DFT results

Q: What does DFT (PBE) give for Zn3P2 (Pn-3m)?
A: The ΔE_f is -0.02 eV/atom.
Experimentally, Zn3P2 (tetragonal, P42/nmc) has a formation enthalpy of -159 kJ/mol (298 K).

Q: What does r2SCAN meta-GGA give for tetragonal LaPd2Sb2 (P4/nmm) (+1% biaxial strain in the (100) plane)?
A: The density of electronic states g(E) within roughly 0.2 eV on either side of the Fermi level is 0.367 states/eV per atom, the E_strained − E_unstrained is 1.466 meV/atom and the average of the two in-plane principal stresses (tension taken as positive) is 0.987 GPa.

Task: estimate the PET-OMat-S (machine-learned potential) result for tetragonal Fe2CoPd (P4/mmm).
Answer: average volume per atom 12.7 Å³ per atom

Q: What does DFT (PBE) give for orthorhombic scandium tantalate (Cmmm) (remark: doubtful)?
A: The CBM effective mass is 0.86 m0.

Task: estimate the DFT (PBEsol) result for hcp Y (P63/mmc).
Answer: density of electronic states g(E) within roughly 0.2 eV on either side of the Fermi level 1.942 states/eV per atom and average v_F 2.775 10⁵ m/s

Task: estimate the DFT (PBEsol) result for rhombohedral SnCd4SeTe4 (R3m).
Answer: ΔE_f -0.31 eV/atom

Task: estimate the DFT (PBEsol) result for TiB (Pnma).
Answer: maximum first-shell B–neighbour separation r_max 1.805 Å

Q: What does PET-MAD-S 1.6 (machine-learned potential) give for rock-salt SnSe (Fm-3m) (remark: doubtful: it includes the strain energy of another functional's geometry)?
A: The ΔE_f is -0.42 eV/atom.
As measured, SnSe (Pnma) has a formation enthalpy of -21.7 kcal/mol, or -0.471 eV/atom (298 K, hot-zone calorimetry).

Task: estimate the DFT (PBE) result for tetragonal NiCu2AuSn2 (I4mm).
Answer: density of electronic states g(E) within roughly 0.2 eV on either side of the Fermi level 0.369 states/eV per atom

Task: estimate the GW (G₀W₀@PBE) result for trigonal zinc silicon nitride (P3m1) (-1% uniaxial strain along [0001]).
Answer: calculated band gap 1.78 eV

Task: estimate the DFT (PBEsol) result for LaLuO3 (P3m1).
Answer: ΔE_f -3.50 eV/atom

Task: estimate the HSE06 hybrid DFT result for VP2O7 (P21) (+2.4% biaxial strain in the (100) plane).
Answer: net magnetic moment μ 0.10 μB per atom

Task: estimate the DFT (PBE) result for trigonal ordered Mg0.5Cd0.5S (P3m1) (remark: without LO-TO splitting).
Answer: top zone-centre optical mode 316 1/cm

Q: What does GFN1-xTB (tight binding) give for trigonal NbMoS3Se (P3m1)?
A: The density of electronic states g(E) within roughly 0.2 eV on either side of the Fermi level is 0.784 states/eV per atom.

Q: What does DFT-LDA give for trigonal GaAlNAs (P3m1)?
A: The density of electronic states g(E) within roughly 0.2 eV on either side of the Fermi level is 0.151 states/eV per atom and the average v_F is 4.187 10⁵ m/s.

Q: What does HSE06@PBE give for a freestanding sheet of Pt3TeSSe4 (+1.6% uniaxial strain along a shortest lattice vector)?
A: The calculated direct gap E_g,dir is 1.744 eV.

Task: estimate the DFT (PBEsol) result for tetragonal LuYAl2O6 (P4/mmm) (on the lattice of LaYAl2O6).
Answer: CBM effective mass 0.46 m0

Q: What does rSCAN give for cubic Cs2CuF6 (Fm-3m) (-1.5% biaxial strain in the (001) plane) (remark: doubtful: so small a gap may close between the k-points)?
A: The calculated band gap is 0.04 eV.

Q: What does AM05 give for cubic ordered Zn0.25Cd0.75Se (P-43m)?
A: The B_0 is 58 GPa.

Task: estimate the DFT (PBE) result for cubic NbFe2Al (Fm-3m) (on the lattice of VFe2Al) (remark: doubtful: the gap is so narrow that the bands may be crossed or inverted).
Answer: calculated band gap 0.02 eV

Task: estimate the TPSS result for rutile tungsten dioxide (P42/mnm).
Answer: density of electronic states g(E) within roughly 0.2 eV on either side of the Fermi level 0.257 states/eV per atom

Q: What does DFT-LDA give for tetragonal TlAlTe2 (I4/mcm)?
A: The elastic stiffness c33 is 78.46 GPa, the elastic stiffness c44 is 20.77 GPa, the isotropic Poisson ratio (VRH) is 0.263, the speed of sound (longitudinal, polycrystalline) is 2.874 km s⁻¹, the polycrystalline transverse sound velocity is 1.629 km s⁻¹ and the Debye temperature from elastic constants is 175.0 K.

Q: What does DFT-LDA give for monoclinic CdMnSe2 (Cm) (+1.5% uniaxial strain along [001])?
A: The largest on-site spin moment is 3.980 μ_B.

Task: estimate the r2SCAN meta-GGA result for trigonal InAl5N6 (P3m1).
Answer: reciprocal of the direction-averaged inverse hole effective mass 0.816 m0

Task: estimate the MACE-MPA-0+D3(BJ) (machine-learned potential) result for trigonal ordered WS1.5Se0.5 (P-3m1).
Answer: ΔE relative to the P3m1 configuration 0.344 meV/atom

Task: estimate the PBE+D3(BJ) result for tetragonal Rb6BiAs (P4/mmm) (at 1.5 GPa).
Answer: CBM effective mass 0.11 m0

Q: What does PBEsol+D3(BJ) give for a sheet of Bi2Se3 (remark: without LO-TO splitting)?
A: The top zone-centre optical mode is 191 1/cm.

Q: What does DFT (PBEsol) give for SnC8Si (P1) (P1 order with 80% unlike pairs)?
A: The density ρ is 4.941 g/cm3, the average nearest-neighbor distance is 1.637 Å, the lattice parameter a is 4.837 Å, the lattice parameter b is 5.589 Å and the c-axis length is 6.596 Å.

Task: estimate the DFT (PBEsol) result for YSc2InN4 (I-4m2) (+1.5% biaxial strain in the (001) plane, other dimensions held) (remark: doubtful).
Answer: total (electronic + ionic) dielectric constant 141.5

Q: What does HSE06 hybrid DFT give for tetragonal HgMnTe2 (P-4m2) (remark: not the ground state)?
A: The net magnetic moment μ is 1.25 μB per atom.

Task: estimate the DFT (PBEsol) result for KNbO3 (Pm-3m) (-1% biaxial strain in the (001) plane).
Answer: density ρ 4.797 g/cm3, average nearest-neighbor distance 2.142 Å, shortest K–neighbor distance in the first coordination shell 2.790 Å, maximum first-shell K–neighbour separation r_max 2.810 Å and ε_zz (z normal to the (001) plane) 0.389 %
When unstrained KNbO3 (cubic perovskite, Pm-3m) is measured, the density is 4.634 g/cm³ (calculated from crystal structure).

Q: What does DFT (PBEsol) give for monoclinic Hf2Zr3TiN6 (Cm) (+1% biaxial strain in the (001) plane)?
A: The density of electronic states g(E) within roughly 0.4 eV on either side of the Fermi level is 0.354 states/eV per atom, the E_strained − E_unstrained is 3.733 meV/atom and the average of the two in-plane principal stresses (tension taken as positive) is 5.387 GPa.